Computed values

Q: What does r²SCAN+rVV10//rev-vdW-DF2 give for the decomposition of surface-bound CH2C(O)CC(C)O to surface-bound CHC(O)CC(C)O and hydrogen adatom on Mo(321) (remark: not checked against measurements)?
A: The reaction energy at infinite separation of the adsorbed species is -0.66 eV.

Q: What does rev-vdW-DF2 give for the reaction Ru(tmm)(CO)2* → Ru(CO)2* + tmm* on Ru(0001) precovered with 9.8 O per nm² (1.02 nm² cell, tmm: trimethylenemethane) (remark: this method puts whole depositions too far uphill)?
A: The reaction energy at infinite separation of the adsorbed species is -0.53 eV.